First-principles data

PET-OMAD-S (machine-learned potential) run on Al3P2As (P3m1), +0.75% uniaxial strain along [1-100] finished: strain energy = 0.433 meV/atom, uniaxial normal stress (compression negative) = 0.844 GPa
PBEsol run on Cd3 Mg2 S3 Se2 (#160) finished: C13 = 38.84 GPa, C33 = 89.04 GPa, C44 = 14.34 GPa, Poisson's ratio ν_H in the Hill approximation = 0.363, longitudinal wave speed c_L in a polycrystal = 4.280 km/s, shear sound speed (polycrystalline) = 1.982 km/s
r2SCAN run on Al1 Rh1 Ru4 (#187) finished: e-ph resistivity at 300 K (I ∥ ab) = 19.05 μΩ·cm, c-axis resistivity due to electron-phonon scattering at 300 K = 82.30 μΩ·cm, electron-phonon coupling strength λ = 0.939, electron MFP at 300 K = 3.345 nm
r2SCAN run on AlB2-type ZrB2 (P6/mmm), +1.5% shear strain between [0001] and [1-100] finished: D(E) averaged from about 0.2 eV below to about 0.2 eV above E_F = 0.104 states/eV per atom, ρ × λ (directional average) = 22.43 10⁻¹⁶ Ω m², strain energy = 1.838 meV/atom, σ_shear = 3.827 GPa
LDA run on Ag1 Al1 Br1 Cl3 (#1) finished: min. optical phonon freq. at Γ (imag. as negative) = 32.13 cm⁻¹
r2SCAN run on L12 MnNi3, +1.6% biaxial strain parallel to (001) finished: D_calc = 8.473 g/cm³, nearest-neighbor distance averaged over all atoms = 2.507 Å, minimum first-shell coordination distance d_min of Ni = 2.507 Å, maximum first-shell bond length around nickel = 2.549 Å, strain along the (001) plane normal = -1.800 %
GW (G0W0 from r2SCAN) run on As1 Cd1 Ga1 Se1 (#160) finished: computed smallest direct gap = 1.143 eV
LDA run on Cd1 Te4 Zn3 (#25) finished: formation enthalpy = -0.40 eV per atom
PBEsol run on As2 Hf1 Rh2 Zr1 (#115) finished: m_h* (harmonic average over directions) = 0.324 m_0, Hill-averaged shear modulus G_H = 62.04 GPa, Young's modulus (Voigt–Reuss–Hill average) = 165.4 GPa, C11 = 255.4 GPa, C12 = 106.4 GPa
TM run on Al1 N2 Sc1 (#12), +2% axial strain in the [100] direction finished: volume per atom = 10.1 Å3/atom
r2SCAN run on Ag2 Cl6 Pb1 Sr1 (#148), pressure: 1.5 GPa finished: static ε_r = 9.9
r2SCAN run on Ga1 In1 O7 Zn4 (#194), -3.6% biaxial strain parallel to (11-20) finished: computed band gap = 1.56 eV [experimental value: Ga1 In1 O7 Zn4 (amorphous): optical gap = 2.85 eV (298 K, nominal target composition, film Zn content differs, Tauc plot)]
PBEsol run on Al1 Ir1 V6 (#200) finished: formation enthalpy = -0.35 eV per atom
HSE06 run on N1 S1 Zr2 (#194) (remark: doubtful: it includes the strain energy of another functional's geometry) finished: formation enthalpy = -1.76 eV per atom
r2SCAN+rVV10 run on In2 Pb1 Sn1 (#119), -1% axial strain in the [010] direction finished: volume per atom = 27.4 Å3/atom
MS-PBEl run on Pd1 Ru1 Ti4 (#123), -2% biaxial strain parallel to (001) (remark: doubtful: the average over energy may be far from the value at the Fermi level itself, and can even change the other way) finished: D(E) averaged from about 0.2 eV below to about 0.2 eV above E_F = 0.712 states/eV per atom
r2SCAN0 run on α-Zn2V2O7, -1.5% axial strain in the [001] direction finished: computed band gap = 5.26 eV
MS1 run on ErAu5 (F-43m) finished: volume per atom = 18.8 Å3/atom
HSE06 run on Hf1 Sn2 Ti1 (#123) (remark: doubtful: it includes the strain energy of another functional's geometry) finished: formation enthalpy = -0.24 eV per atom
r2SCAN run on Zn3TeS2 (I212121), +3% biaxial strain in the (001) plane, other dimensions held finished: static ε_r = 18.5
rMS-RPBEl run on ScGeS (P4/nmm) finished: volume per atom = 18.4 Å3/atom
HISS+SOC run on In1 O2 Sn1 (#166) finished: D(E) averaged from about 0.2 eV below to about 0.2 eV above E_F = 0.107 states/eV per atom
r2SCAN+SOC run on La1 Si1 Sn2 Zn1 (#107) finished: formation enthalpy = -0.27 eV per atom
HSE06 run on C1 Ga2 Ni2 Y1 (#123) finished: volume per atom = 13.7 Å3/atom